Calculated properties

We ran GGA-PBEsol on V3RuTe6 (R-3) (remark: not the ground state; doubtful: the cell and its end members may not have kept one structure) and found that its energy of mixing from Ru2Te3 and V2Te3 in the R-3 structure is 0.001 meV/atom.
When VRuTe3 (No. 148) is calculated with BEEF-vdW (remark: doubtful: the cell and its end members may not have kept one structure), the energy of mixing from Ru2Te3 and V2Te3 in the R-3 structure is -8.672 meV/atom.